Simulation summary

NbMo3C2N2 (P3m1), B replacing C (BC) (next to 6 Mo), 1 in 8; DFT (PBE); energy of substitution 0.24 eV
BiSbSeTe2 (R3m), sheet, 3 layers; HSE06@PBE (remark: doubtful); valence band maximum below the vacuum level 4.56 eV